- GaAs, sulfur-silicon pair (S$_{As}$–Si$_{As}$), charge 0, Cs symmetry: RPBE at r2SCAN's lattice mean distance from Si to 4 Ga neighbours (for the defect's Si, 64-site cell, one k-point) 2.367 Å, mean distance from S to 4 Ga neighbours (for the defect's S, 64-site cell, one k-point) 2.482 Å